First-principles data

Si3Ge3N8 (R-3m, no. 166) | r²SCAN | electron effective mass: 0.33 m₀
Be2HgZnTe4 (P3m1) | r²SCAN | electron effective mass: 0.15 m₀
Na2BaSiTe4 (I-42m, no. 121) | PBEsol | electron effective mass: 0.37 m₀
BeAg2TiSe4 (I-4) | PBEsol | electron effective mass: 1.01 m₀
Hg4Zn4Se7S (P1, no. 1) | HSE06 | electron effective mass: 0.08 m₀
gallium aluminum selenide GaAlSe2 (P-6m2, no. 187) | rVV10 | electron effective mass: 0.12 m₀
Rb2SiP2 (Ibam, no. 72) | r²SCAN | electron effective mass: 0.62 m₀
Cu4TiTe2S2 (Fmm2) | BLYP | electron effective mass: 0.90 m₀
cobalt phosphosulfide (Pmn21, no. 31) | r²SCAN | electron effective mass: 0.75 m₀
strontium palladium fluoride SrPdF6 (R-3, no. 148) | GLLB-SC (remark: doubtful) | electron effective mass: 4.87 m₀
CdGa2O4 (Imma) | HISS | electron effective mass: 0.27 m₀
CsKSe (R-3m) | r²SCAN | electron effective mass: 0.35 m₀
Ba2ZnTe2F2 (P-4m2, no. 115) | GLLB-SC | electron effective mass: 0.30 m₀
hafnium platinum sulfide HfPt2S6 (C2/m, no. 12) | r²SCAN (remark: doubtful) | electron effective mass: 0.81 m₀
Ag3PS2Te2 (C2, no. 5) | PBEsol (remark: doubtful) | electron effective mass: 0.25 m₀
thallium silver selenide TlAgSe (P4/nmm, no. 129) | PBEsol (remark: doubtful: the gap is so narrow that the bands may be inverted) | electron effective mass: 0.13 m₀
Na2WO2F4 (C2/m, no. 12) | r²SCAN (remark: doubtful) | electron effective mass: 6.25 m₀
In5Ga2P3As4 (R3m) | HSE06 | electron effective mass: 0.06 m₀
LiIBr2 (R-3m, no. 166) | TASK | electron effective mass: 0.47 m₀
AlNbO4 (P2/c) | r²SCAN | electron effective mass: 1.45 m₀
CsCd4P2As (P4/mmm, no. 123) | SG4 (remark: doubtful) | electron effective mass: 0.33 m₀
indium aluminum nitride In4AlN5 (R3m, no. 160) | r²SCAN | electron effective mass: 0.05 m₀
Rb2H4SeSI2 (Pmm2, no. 25) | PBEsol | electron effective mass: 0.37 m₀
SrPb2S3 (P-3m1) | AM05 | electron effective mass: 0.24 m₀